Simulation summary

Task: estimate the DFT-PBEsol result for Li2BaSiSSe3 [Cm, no. 8].
Answer: hole mass (harmonic mean over directions) 0.713 m_e, shear modulus (Hill average) 19.90 GPa, Young's modulus (Hill average) 51.03 GPa, Poisson's ratio (Hill average) 0.282, longitudinal speed of sound in a polycrystal 4.094 km/s and transverse speed of sound in a polycrystal 2.255 km/s

Task: estimate the DFT (LDA) result for TaNO [C2/m, no. 12].
Answer: hole mass (harmonic mean over directions) 1.036 m_e

Q: What does WC give for CdAl4Sb4S [R3m, no. 160]?
A: The hole mass (harmonic mean over directions) is 0.195 m_e.

Q: What does DFT (r2SCAN) give for Zn7S3Se4 [Imm2]?
A: The hole mass (harmonic mean over directions) is 0.370 m_e.